La₄NS₃Cl₃ (P6₃mc), Ge_N center, 1 in 4
functional: r²SCAN
lattice constant a: 9.558 Å
lattice constant c: 7.132 Å
mean distance from the doped site to its 4 nearest neighbours: 2.716 Å
change in volume per atom: 3.661 %

1T-TaS₂, I_S center, 12.5% I
functional: r²SCAN+rVV10
lattice constant a: 3.461 Å
lattice constant c: 6.106 Å
mean distance from the doped site to its 3 nearest neighbours: 2.911 Å
change in volume per atom: 8.524 %

LaRhGeO (P4/nmm)
functional: r²SCAN
lattice constant a: 4.130 Å
lattice constant c: 8.664 Å
density: 7.427 g/cm³
mean distance to the nearest neighbour: 2.405 Å
shortest distance between two atoms: 2.383 Å

HfGa₇ (Fm3̄m), Pb_Ga center (next to 12 Ga), 1 in 28
functional: r²SCAN
lattice constant a: 8.280 Å
mean distance from the doped site to its 12 nearest neighbours: 3.079 Å
change in volume per atom: 2.284 %

tetragonal YOCl (P4/nmm), N substituting for O, 1 in 8
functional: r²SCAN
lattice constant a: 3.945 Å
lattice constant c: 6.564 Å
mean distance from the doped site to its 4 nearest neighbours: 2.292 Å
change in volume per atom: 0.759 %

Au₂ZnAt₄ (P4̄2m)
functional: r²SCAN
lattice constant a: 6.590 Å
lattice constant c: 6.142 Å

La2Pt3AgSn4 (P-4m2), Bi substituting for Sn (site 2 of 3), 1 in 16
functional: r²SCAN
lattice constant a: 4.629 Å
lattice constant c: 10.84 Å
mean distance from the doped site to its 4 nearest neighbours: 2.771 Å
change in volume per atom: 0.743 %

Y3Se2 (P-3m1)
functional: r²SCAN
lattice constant a: 3.917 Å
lattice constant c: 9.989 Å

Cu3AsS4 (P-43m), V substituting for Cu, 1 in 12
functional: r²SCAN
lattice constant a: 5.306 Å
mean distance from the doped site to its 4 nearest neighbours: 2.179 Å
change in volume per atom: 2.683 %

Ti₄WRu₃ (P4/mmm), Zr_Ti center (8-fold site), 1 in 16
functional: r²SCAN
lattice constant a: 3.089 Å
lattice constant c: 12.55 Å
mean distance from the doped site to its 8 nearest neighbours: 2.712 Å
change in volume per atom: 1.260 %

D019 Ti3In (P63/mmc), Ta substituting for In, 1 in 6
functional: r²SCAN
lattice constant a: 5.896 Å
lattice constant c: 4.775 Å
mean distance from the doped site to its 12 nearest neighbours: 2.895 Å
change in volume per atom: -0.044 %

YPtSn (P31m), La_Y center, 1 in 9
functional: r²SCAN
lattice constant a: 7.506 Å
lattice constant c: 4.040 Å
mean distance from the doped site to its 11 nearest neighbours: 3.239 Å
change in volume per atom: 1.186 %

dolomite-type BaB₂SnO₆, In_Sn center, 1 in 4
functional: r²SCAN
lattice constant a: 5.066 Å
lattice constant c: 17.66 Å
mean distance from the doped site to its 6 nearest neighbours: 2.145 Å
change in volume per atom: 1.181 %

Al₅S₈ (F4̄3m)
functional: r²SCAN
lattice constant a: 9.884 Å
density: 2.693 g/cm³
mean distance to the nearest neighbour: 2.326 Å
shortest distance between two atoms: 2.284 Å

TiIr₄Zn₂Ga (P4/mmm)
functional: r²SCAN
lattice constant a: 4.268 Å
lattice constant c: 6.070 Å

Ti₂Mo₃ (R3̄m), vanadium-for-Mo substitution (8-fold site), 1 in 21
functional: r²SCAN
lattice constant a: 4.423 Å
lattice constant c: 13.91 Å
mean distance from the doped site to its 8 nearest neighbours: 2.704 Å
change in volume per atom: -0.130 %

HNiOCl (P6₃mc)
functional: HSE06
lattice constant a: 3.295 Å
lattice constant c: 10.88 Å
density: 3.608 g/cm³
mean distance to the nearest neighbour: 1.607 Å
shortest distance between two atoms: 0.963 Å
observed: HNiOCl (C19 type, hexagonal 6-layer cell, R-3m): density = 3.57 g/cm³ (293 K, displacement in decalin)

Cd₃Zn₅Te₈ (Pmm2), Cl_Te center (site 5 of 6), 1 in 16
functional: r²SCAN
lattice constant a: 4.442 Å
lattice constant b: 8.896 Å
lattice constant c: 12.53 Å
mean distance from the doped site to its 4 nearest neighbours: 2.725 Å
change in volume per atom: -0.188 %

SrGa₂Se₂Te₂ (Cccm), I_Se center, 1 in 8
functional: r²SCAN
lattice constant a: 6.618 Å
lattice constant b: 11.40 Å
lattice constant c: 11.59 Å
mean distance from the doped site to its 2 nearest neighbours: 2.838 Å
change in volume per atom: 1.553 %

WP2 (C2/m), Cl substituting for P (8-fold site), 4.17% Cl
functional: r²SCAN
lattice constant a: 8.476 Å
lattice constant b: 3.200 Å
lattice constant c: 7.504 Å
mean distance from the doped site to its 8 nearest neighbours: 2.768 Å
change in volume per atom: 0.804 %

Ti₅Pt₅Ge₃Si₂ (R3m), Hf_Ti center (site 5 of 5), 6.67% Hf
functional: HSE06
lattice constant a: 4.179 Å
lattice constant c: 51.23 Å
mean distance from the doped site to its 4 nearest neighbours: 2.637 Å
change in volume per atom: 0.747 %

Ga₂Al₃Sb₅ (I4̄m2)
functional: r²SCAN
lattice constant a: 4.360 Å
lattice constant c: 30.74 Å

half-Heusler HfNiSi
functional: GGA-PBEsol
lattice constant a: 5.720 Å
density: 9.413 g/cm³
mean distance to the nearest neighbour: 2.477 Å
mean distance from Hf to its 4 nearest neighbours: 2.477 Å

HfPtSi (Pnma), Fe_Pt center, 1 in 8
functional: r²SCAN
lattice constant a: 6.533 Å
lattice constant b: 3.888 Å
lattice constant c: 7.494 Å
mean distance from the doped site to its 12 nearest neighbours: 2.778 Å
change in volume per atom: -0.861 %

MgCN₂ (R3̄m), Na_Mg center, 1 in 16
functional: r²SCAN
lattice constant a: 3.274 Å
lattice constant c: 14.19 Å
mean distance from the doped site to its 6 nearest neighbours: 2.395 Å
change in volume per atom: 1.118 %

Mn2Fe3Ni3 (P4mm)
functional: r²SCAN
lattice constant a: 3.607 Å
lattice constant c: 7.372 Å
density: 7.853 g/cm³
mean distance to the nearest neighbour: 2.510 Å
mean distance from Mn to its 12 nearest neighbours: 2.571 Å

Mn7Fe (Fm-3m)
functional: GGA-PBEsol
lattice constant a: 6.917 Å

Mg₂NiO₄ (Cmmm)
functional: r²SCAN
lattice constant a: 5.901 Å
lattice constant b: 8.222 Å
lattice constant c: 2.871 Å
density: 4.085 g/cm³
mean distance to the nearest neighbour: 1.937 Å
mean distance from O to its 4 nearest neighbours: 2.000 Å

HfTaS2Te2 (P3m1), Sb substituting for S (next to 3 Ta), 1 in 8
functional: r²SCAN+D3(BJ)
lattice constant a: 3.673 Å
lattice constant c: 12.88 Å
mean distance from the doped site to its 3 nearest neighbours: 2.792 Å
change in volume per atom: 1.808 %

ScTi2Co3 (P4/mmm)
functional: r²SCAN
lattice constant a: 3.026 Å
lattice constant c: 9.209 Å

Zr₅Ga₂Sb (Fmmm)
functional: r²SCAN
lattice constant a: 10.27 Å
lattice constant b: 10.28 Å
lattice constant c: 12.63 Å

Al6BP7 (R3m), As substituting for P (site 4 of 7), 1 in 21
functional: r²SCAN
lattice constant a: 3.796 Å
lattice constant c: 65.50 Å
mean distance from the doped site to its 4 nearest neighbours: 2.409 Å
change in volume per atom: 0.535 %